Crystal & Symmetry & System & Theory & Remark & ΔE_f [eV] \\
\hline
TiCu2Al intermetallic & P4mm, no. 99 & neutral Ti vacancy (site 1 of 3), 48-atom host supercell, chemical potentials taken from the elemental phases & r²SCAN & - & 1.77 \\
Sn8Ge2S9Se & P1, no. 1 & neutral Sn vacancy (site 5 of 8), 40-atom host supercell, chemical potentials taken from the elemental phases & HSE06 & doubtful: it includes the strain energy of another functional's geometry & -0.01 \\
NbNi2Te2Se & P-1, no. 2 & neutral antisite Ni on the Se sublattice, 36-atom host supercell, chemical potentials taken from the elemental phases & PET-OMat-S (machine-learned potential) & doubtful: it includes the strain energy of another functional's geometry & 2.72 \\
MgY2GeO6 & R-3, no. 148 & neutral Mg vacancy, 40-atom host supercell, chemical potentials taken from the elemental phases & r²SCAN+rVV10 & - & 9.60 \\
WFeIr6 & P4/mmm & neutral Ir-on-Fe antisite, 32-atom cell, from the pure elements & r²SCAN & - & 0.99 \\
GeSi11 & P31m, no. 157 & neutral Si vacancy (site 1 of 5), Ge-rich limit, 36-atom supercell & LAK & doubtful: it includes the strain energy of another functional's geometry & 4.38 \\
ordered Cs0.5Rb0.5C & Pnma, no. 62 & neutral Cs vacancy, 32-atom host supercell, chemical potentials taken from the elemental phases & PBEsol & - & 2.70 \\
CaIn2Bi intermetallic & P4/mmm, no. 123 & neutral Ca vacancy, 32-atom host supercell, chemical potentials taken from the elemental phases & PBEsol & doubtful & 2.09 \\
Mo3S5Te & - & neutral S vacancy (site 4 of 5) in a sheet, 27-atom host supercell, chemical potentials taken from the elemental phases & MS0 & doubtful: it includes the strain energy of another functional's geometry & 2.61 \\
C15 ZrCr2 & Fd-3m, no. 227 & neutral antisite Zr on the Cr sublattice, Cr-rich limit, 24-atom supercell & LAK & doubtful: it includes the strain energy of another functional's geometry & 0.34 \\
zirconium tantalum carbide (ZrTa2C3) & C2/c, no. 15 & neutral antisite Ta on the Zr sublattice, 36-atom host supercell, chemical potentials taken from the elemental phases & HSE06 & doubtful: it includes the strain energy of another functional's geometry & 0.79 \\
ordered In0.1Al0.9Sb & P1, no. 1 & neutral antisite In on the Al sublattice (site 4 of 9), 40-atom host supercell, chemical potentials taken from the elemental phases & LDA & doubtful: it includes the strain energy of another functional's geometry & 0.07 \\
Au5Ag4 & I4/mmm & neutral Ag interstitial, 27-atom cell, Au-rich & r²SCAN+SOC & - & 5.08 \\
SrZn3Ga9 intermetallic & P-1, no. 2 & neutral Ga vacancy (6-fold site), 26-atom host supercell, chemical potentials taken from the elemental phases & r²SCAN+SOC & doubtful: it includes the strain energy of another functional's geometry & 0.14 \\
Mo3ReS4Se4 & Pmm2, no. 25 & neutral antisite Se on the Mo sublattice (site 3 of 3), 24-atom host supercell, chemical potentials taken from the elemental phases & HSE06+D3(BJ) & doubtful: it includes the strain energy of another functional's geometry & 5.88 \\
Ba3In3Ga2 intermetallic & P63/mmc, no. 194 & neutral Ba vacancy (18-fold site), 32-atom host supercell, chemical potentials taken from the elemental phases & PET-OMAD-S (machine-learned potential) & - & 1.47 \\
Au15AgIn4 intermetallic & P4/mmm, no. 123 & neutral antisite Au on the In sublattice (site 1 of 2), 40-atom host supercell, chemical potentials taken from the elemental phases & BEEF-vdW & doubtful: it includes the strain energy of another functional's geometry & 0.09 \\
Sc2GeO5 & C2/c, no. 15 & neutral Sc vacancy (site 3 of 3), 48-atom host supercell, chemical potentials taken from the elemental phases & r²SCAN & - & 15.60 \\
VRh6Ga & P4/mmm & neutral Rh vacancy (next to 8 Rh and 4 V), 32-atom cell, from the pure elements & r²SCAN & - & 2.33 \\
scandium aluminum nitride (Sc4Al3N7) & Cm, no. 8 & neutral Al vacancy (site 1 of 3), 42-atom host supercell, chemical potentials taken from the elemental phases & r²SCAN & - & 8.17 \\
Sc8Te & P-62m & neutral C interstitial, 27-atom cell, Te-rich & PBEsol & - & -1.27 \\
yttrium scandium nitride (YScN2) & C2, no. 5 & neutral Sc vacancy (site 3 of 3), 36-atom host supercell, chemical potentials taken from the elemental phases & r²SCAN+D3(BJ)-ATM & - & 9.51 \\
In2AlPSb2 & P3m1, no. 156 & neutral P vacancy (next to 4 In), 48-atom host supercell, chemical potentials taken from the elemental phases & PET-OMat-S (machine-learned potential) & - & 1.73 \\
Zr2InSn & P4/mmm & neutral Sn vacancy, 32-atom cell, from the pure elements & MS-B86bl & doubtful: it includes the strain energy of another functional's geometry & 2.61 \\
Ga3AlP2As2 & Fmm2 & neutral Ga vacancy (site 1 of 2), 32-atom cell, from the pure elements & optB88-vdW & doubtful: it includes the strain energy of another functional's geometry & 3.48 \\
La14AlSn intermetallic & P4/mmm, no. 123 & neutral He at an interstitial site, 32-atom host supercell, chemical potentials taken from the elemental phases & PBEsol & - & 1.41 \\
Ba2Mg2Ga intermetallic & C2/c, no. 15 & neutral antisite Ga on the Mg sublattice, 40-atom host supercell, chemical potentials taken from the elemental phases & PBEsol & doubtful: it relaxed to a cell whose proportions differ from the given one's by over 8% & -0.63 \\
kaliochalcite (KH3Cu2S2O10) & - & neutral S self-interstitial, 36-atom host supercell, chemical potentials taken from the elemental phases & MACE-MPA-0+D3(BJ) (machine-learned potential) & - & 2.62 \\
Sr3Au4Cu2 intermetallic & C2/m, no. 12 & neutral O at an interstitial site, 27-atom host supercell, chemical potentials taken from the elemental phases & LDA & doubtful: it includes the strain energy of another functional's geometry & -3.45 \\
MgCr5S8 & I-4m2 & neutral Mg interstitial, 28-atom cell, from the pure elements & LDA & doubtful: it includes the strain energy of another functional's geometry & -0.46 \\
Hf2V3Pt intermetallic & R-3m, no. 166 & neutral Pt vacancy, 24-atom host supercell, chemical potentials taken from the elemental phases & PET-MAD-S 1.6 (machine-learned potential) & - & 4.63 \\
NiAg2Cu5 intermetallic & Pmmm, no. 47 & neutral C at an interstitial site, 32-atom host supercell, chemical potentials taken from the elemental phases & SevenNet-l3i5 (machine-learned potential) & - & 1.08 \\